Computed values

Formula & Space group & System & Method & Work function Φ [eV] \\
\hline
Pt$_4$AuCu & P4/mmm, tetragonal & (101) face, thickness t = 10.7 Å & DFT (LDA) & 5.6 \\